DFT results

crystal	symmetry	case	theory	remark	theoretical band gap [eV]	lab value
GaBN$_2$	P3m1	-	HSE06@PBE	-	4.81	-
Ba$_2$Ti$_2$O$_5$	P4/mmm	-	HSE	-	0.00	-
Cd2Zn3S3Se2	R3m	(11-20) surface, 8.0 Å film	HSEsol	-	2.70	-
MgCdZnSe3	P3m1	(11-20) surface, 8.3 Å film	HISS	-	3.22	-
(001) La$_3$InSn$_3$ surface	C2/m	14.7 Å thick	EV93	-	0.00	-
(110) Ti$_3$Co$_2$ surface	P4/mmm	6.2 Å thick	r²SCAN	doubtful	0.00	-
CaZnSbH	R3m	(11-20) surface, 6.4 Å film	HSE	-	1.57	-
La$_2$RuSi	R3m	-	r²SCAN+SOC	-	0.00	-
(001) Sc$_3$InN$_4$ surface	Pmmn	12.7 Å thick	HSE	-	0.73	-
(100) LaZn$_3$Al surface	I4mm	8.6 Å thick	r²SCAN	-	0.00	-
LiMgCl$_2$Br	P2$_1$/m	-	SG4	-	4.91	-
(110) Fe$_5$WSi$_4$ surface	P4/mmm	3.8 Å thick	HSE	-	0.00	-
Ag2B2SSe3	C2	-	HSE	-	2.65	-
YRhP	I4$_1$md	-	HISS	-	0.00	-
ScZrSi	P4/nmm	(100) surface, 12.0 Å film	HSE	-	0.00	-
CoAl	P213	-	HSE	-	0.46	CoAl (Pm-3m): band gap = 0 eV (metallic, no gap)
Cu2SnS3	Imm2	(010) surface, 5.7 Å film	HSEsol	-	1.42	-
Rb$_2$Cd$_2$SSe$_2$	C2/m	-	HSE	-	2.22	-
PtNiCu$_3$	Imm2	-	HSE	-	0.00	-
TaSiP	P4/nmm	(100) surface, 10.2 Å film	HSE	-	0.00	-
Pd$_8$AgGa$_2$	C2/m	-	r²SCAN	-	0.00	-
(11$\bar{2}$0) Mn$_2$Fe$_5$Co surface	P$\bar{6}$m2	3.7 Å thick	HSE	-	0.00	-
(001) ZrPtGa$_2$ surface	Pnma	14.8 Å thick	HSE12	-	0.00	-
(001) Al$_2$Ge$_2$O$_7$ surface	C2/c	13.7 Å thick	HSE06@PBE	-	5.39	-
In3SbS6	P21/m	(010) surface, 5.8 Å film	HSE	-	1.55	-
Pd8AgZn2	-	(010) film, about 10 Å thick (on the ordered crystal's own axes), with Pt for the outermost Pd	HSE	-	0.00	-
La$_3$AgAu	Cmcm	-	BEEF-vdW	-	0.00	-
(110) TaNiAl$_2$ surface	P4/mmm	8.0 Å thick	HSE	-	0.00	-
ZrS$_2$ (zirconium disulfide)	P2$_1$/m	(100) face, 14.4 Å thick	HSE	-	1.98	bulk ZrS2 (phase not stated): band gap = 1.68 eV (single crystal, 298 K, indirect, E perpendicular to c, optical transmission)
Cu$_4$Cd$_3$SnBi$_4$	P$\bar{4}$3m	-	MS-PBEl	-	0.00	-
MgZnTe2	Pna21	(010) surface, 8.9 Å film	DFT-LDA	-	2.28	-
(101) Mg$_4$ZnIn$_5$ surface	P4/mmm	12.6 Å thick	DFT-LDA	-	0.00	-